First-principles data

Formula	Space group	Case	Method	Remark	Result	observed
ordered Ga<sub>0.5</sub>Al<sub>0.5</sub>P	R3m	substitutional germanium impurity at the phosphorus site (GeP) (next to 1 Al and 3 Ga), 1 in every 14 substituted	DFT-PBEsol	-	lattice constant a 3.861 Å; unit-cell parameter c 19.06 Å; average distance from the impurity site to the 4 nearest atoms 2.420 Å; ΔV/V (per-atom volumes) 1.028 %	-
wurtzite SiC	-	(11-20) surface plane, slab thickness 4.6 Å, H-passivated	DFT-PBEsol	-	slab thickness between the outermost non-H nuclei 3.045 Å; smallest separation between two non-hydrogen atoms 1.871 Å	-
C54 TiSi<sub>2</sub>	-	(001) surface plane, 10.6 Å thin film	DFT (r2SCAN)	-	mean density of states in a window of roughly ±0.2 eV centred on E<sub>F</sub> 0.515 states/eV per atom	-
ordered W<sub>0.5</sub>Mo<sub>0.5</sub>Te<sub>2</sub>	Pm	nanosheet, 1L nanosheet	DFT (LDA)	-	work function Φ 4.71 eV	-
TaNbO5	P21/m	(010) surface, 9.6 Å film	DFT (r2SCAN)	-	computed direct band gap 2.479 eV	-
Rh<sub>2</sub>CoNi<sub>2</sub>Al<sub>5</sub>	C2/m	-	PET-OMat-S (machine-learned potential)	-	lowest q = 0 optical phonon frequency ν<sub>opt</sub> (minus sign if imaginary) 119.4 cm^-1	-
4H-ZnSe	P6<sub>3</sub>mc	(10-10) surface plane, 10.4 Å thin film	HSE06@PBE	-	computed band gap 2.43 eV	bulk ZnSe (zincblende, F-43m): band gap = 2.7 eV (298 K)
Ga<sub>2</sub>B<sub>2</sub>Sb<sub>3</sub>P	Fmm2	-	PET-OMat-S (machine-learned potential)	-	compression modulus 73 GPa	-
In<sub>5</sub>GaP<sub>6</sub>	P-4m2	neutral gallium antisite on the indium site (GaIn) (site 3 of 3), 24 atoms per supercell, pure elements as reference	DFT (LDA)	-	formation enthalpy -0.30 eV	-
costibite CoSbS	-	(010) surface plane, 9.7 Å thin film	DFT-PBEsol	doubtful	mean density of states in a window of roughly ±0.2 eV centred on E<sub>F</sub> 0.309 states/eV per atom	-
MnFeNi	I4mm	(110) surface, 5.2 Å film	DFT-PBEsol	-	work function Φ 4.50 eV	-
cubic BP	-	(110) surface plane, 14.4 Å thin film	hybrid DFT (HSE06)	-	ionization potential (IP) 5.96 eV	-